Calculations on SiCl₂OCH₃* on Si-terminated NbSi₂(101̄2) with rev-vdW-DF2 yield a longest Si-Cl bond length within the adsorbate of 2.10 Å.